DFT results

[DFT (PBEsol)] Al (space group No. 225), step-edge kink (close-packed B step with triangular microfacets) on the (111) facet, unreconstructed, from the vicinal (13 15 7) surface with kinks 9.9 Å apart and terraces 8.2 Å wide (remark: the same calculation in r2SCAN+rVV10 missed its lab check; not converged with the slab's thickness or the k-mesh): kink formation energy Ek = 88 meV, average thermal kink spacing estimated at 25 °C for non-interacting kinks = 4.6 nm, average thermal kink spacing estimated at 200 °C for non-interacting kinks = 1.5 nm, average thermal kink spacing estimated at 400 °C for non-interacting kinks = 0.93 nm